Crystal	Case	Method	Remark	Maxwell-averaged electron ionisation rate coefficient ⟨σv⟩ at T_e = 2 eV [m³/s]	Maxwell-averaged electron ionisation rate coefficient ⟨σv⟩ at T_e = 3 eV [m³/s]	Maxwell-averaged electron ionisation rate coefficient ⟨σv⟩ at T_e = 5 eV [m³/s]	Maxwell-averaged electron ionisation rate coefficient ⟨σv⟩ at T_e = 10 eV [m³/s]
gaseous Ag(PF3)	name: (trifluorophosphine)silver	binary-encounter-Bethe (BEB) theory on Hartree-Fock orbitals with an ωB97M-V threshold	not checked against measurements; Hartree-Fock's electronic state may differ from DFT's	9e-16	3.9e-15	1.6e-14	6.8e-14